MgZn3O4 [Cm]; PBE; volume 12.3 Å³ per atom
ScGaO3 [P6_3/mmc, No. 194]; PBE; density 4.746 g/cm³; mean distance to the nearest neighbour 1.992 Å; lattice constant a 3.324 Å; lattice constant c 11.89 Å; mean distance from the Sc site to its 6 nearest neighbours 2.161 Å